Q: What does HSE06 on r2SCAN geometries give for an O atom (bonded to 2 In and 2 Ga at 1.86 to 2.33 Å) in low-density amorphous InGaZnO<sub>4</sub> (5.24 g/cm³) (defect-free, quenched sample 1) (remark: such values missed their lab check; a learned potential made the glass)?
A: The ¹⁷O C_Q is -4.10 MHz.